First-principles data

ThCo2Ge2 (space group P4/nmm, No. 129), spins alternating (100) planes by DFT (PBEsol) (remark: doubtful) -> magnetization M 0.00 μB/atom